Calculated properties

optB88-vdW gives intermetallic SrAg5 in #191 a density of states within about 0.2 eV of the Fermi level of 0.411 states/eV per atom.
PBEsol predicts that intermetallic MgZrRhIn in #216 has a density of states within about 0.2 eV of the Fermi level of 0.527 states/eV per atom, a mean Fermi velocity of 3.659 10⁵ m/s, a shear modulus (Hill average) of 29.97 GPa, a Young's modulus (Hill average) of 82.85 GPa, an elastic constant C11 of 135.5 GPa and an elastic constant C12 of 108.2 GPa.
rMS-RPBEl predicts that intermetallic HfPdAgAl in #216 (using the HfPdAgIn cell parameters) has a density of states within about 0.2 eV of the Fermi level of 0.421 states/eV per atom and a mean Fermi velocity of 5.295 10⁵ m/s.
OFR2 predicts that BaZrP2 (barium zirconium phosphide) in #166 has a density of states within about 0.2 eV of the Fermi level of 0.161 states/eV per atom and a mean Fermi velocity of 5.094 10⁵ m/s.
rev-vdW-DF2 gives Ta4Ti2C3 (tantalum titanium carbide) in #156 a density of states within about 0.2 eV of the Fermi level of 0.749 states/eV per atom.
AM05 gives BaZnCu2P2 in P-3m1 a density of states within about 0.2 eV of the Fermi level of 0.120 states/eV per atom.
r²SCAN+D3(BJ) predicts that Li2OsCl6 (lithium osmium chloride) in #148 (remark: doubtful: the run may have ended in a false, metastable or unconverged electronic or spin state) has a density of states within about 0.2 eV of the Fermi level of 0.500 states/eV per atom and a spin polarisation near the Fermi level of -100 %.
r²SCAN+SOC gives TaW in Cmm2 a density of states within about 0.2 eV of the Fermi level of 0.747 states/eV per atom.
r²SCAN+rVV10 gives Sc2NiAs (scandium nickel arsenide) in #38 a density of states within about 0.2 eV of the Fermi level of 0.514 states/eV per atom and a mean Fermi velocity of 3.106 10⁵ m/s.
optB88-vdW predicts that D019 Ni3Sn (biaxially strained by +1.6% in the (0001) plane) has a density of states within about 0.2 eV of the Fermi level of 0.666 states/eV per atom, an energy relative to the unstrained cell of 5.552 meV/atom and a mean in-plane stress, positive in tension of 4.092 GPa.
PBEsol predicts that Mg2PtPd in P4/mmm has a density of states within about 0.2 eV of the Fermi level of 0.218 states/eV per atom, a mean Fermi velocity of 11.11 10⁵ m/s, a shear modulus (Hill average) of 53.25 GPa, a Young's modulus (Hill average) of 139.2 GPa, an elastic constant C11 of 194.6 GPa and an elastic constant C12 of 66.63 GPa.
vdW-DF3-opt1 predicts that InAu2Sb (indium gold antimonide) in #6 (ε_[010] = +0.75%, uniaxial) has a density of states within about 0.2 eV of the Fermi level of 0.403 states/eV per atom and a mean Fermi velocity of 8.970 10⁵ m/s.